Calculated properties

## IrSnTe (P2$_1$/c)
r2SCAN+rVV10 results
remark: doubtful: it includes the strain energy of another functional's geometry
E$_f$: -0.43 eV per atom

## Ta5WSi8 (Amm2)
DFT-PBEsol results
E$_f$: -0.43 eV per atom

## MoCrPt$_6$ (P4/mmm)
DFT-PBEsol results
E$_f$: -0.23 eV per atom

## CoAl$_2$ (I4/mmm)
DFT-HSE06 results
E$_f$: -0.26 eV per atom

## La$_4$Os$_4$AlGa (C2)
DFT-PBEsol results
E$_f$: -0.21 eV per atom

## Zn$_2$Pb$_3$SnS$_6$ (P3m1)
DFT (LDA) results
remark: doubtful: it includes the strain energy of another functional's geometry
E$_f$: -0.68 eV per atom

## Ga3Al5N7As (R3m)
DFT-r2SCAN results
E$_f$: -0.99 eV per atom

## PbPtO3 (Cmcm)
DFT-HSE06 results
E$_f$: -0.74 eV per atom

## Cu$_2$MoBr$_6$ (R-3)
rev-vdW-DF2 results
E$_f$: -0.62 eV per atom

## RuPtAl$_2$ (P4/mmm)
DFT-r2SCAN results
E$_f$: -1.02 eV per atom

## Sc2SbTe (R-3m)
WC results
remark: doubtful: it includes the strain energy of another functional's geometry
E$_f$: -1.11 eV per atom

## NbReS$_3$Se (P3m1)
rVV10 results
E$_f$: -0.61 eV per atom

## HfZrInAl (P4mm)
PET-OMAD-S (machine-learned potential) results
E$_f$: -0.38 eV per atom

## Ca$_2$AgHgAs$_2$ (P-6m2)
MACE-MPA-0 (machine-learned potential) results
E$_f$: -0.61 eV per atom

## InMnVF$_6$ (P312)
mBEEF results
E$_f$: -2.76 eV per atom

## HfTiZr2Ni2Si6 (Cm)
DFT-HSE06 results
remark: doubtful: it includes the strain energy of another functional's geometry
E$_f$: -0.47 eV per atom